First-principles data

FeAsP (Pmn21), at 300 K
functional: r²SCAN
phononic part of the thermal conductivity for heat flow along the crystallographic a axis: 46 W/mK
b-axis lattice thermal conductivity: 29 W/mK
κL,c: 37 W/mK